Crystal & Space group & Theory & Remark & Volume [Å^3/atom] \\
\hline
Y2CuAl3 & Cm & PBEsol & - & 19.8 \\
SSeTeY₂ & Imm2 & LDA & - & 29.0 \\
ordered Zr₀.₂₅Ti₀.₇₅AuIn₂ & I4/mmm & PBEsol & - & 19.0 \\
B₂CoNi & C2/m & SG4 & - & 7.7 \\
Hf5WCu2 & Fmmm & MACE-MPA-0 (machine-learned potential) & - & 18.8 \\
Co₇Ga₃ & C2/m & r2SCAN & doubtful & 11.6 \\
Sr2Au2Sb & P4/mbm & LDA & - & 26.1 \\
TiPSe & Immm & PET-OMAD-S (machine-learned potential) & - & 16.1 \\
Ca₂GaSi & Amm2 & r2SCAN & - & 25.0 \\
Co₄Ir₃ & Imm2 & PBEsol & not the ground state & 12.0 \\
Ni₅Pt₃ & P4/mmm & PBEsol & - & 12.3 \\
MnNi₃Se₆ & R-3 & MACE-MPA-0 (machine-learned potential) & - & 18.3 \\
LiPoO2Br & P21/m & r2SCAN & - & 18.7 \\
NbSiY & P4/nmm & PBEsol & - & 20.2 \\
CsHg2GaTe4 & I222 & PBEsol & - & 37.3 \\
Al₂Ti₃ & C2/m & PET-OMat-S (machine-learned potential) & - & 16.6 \\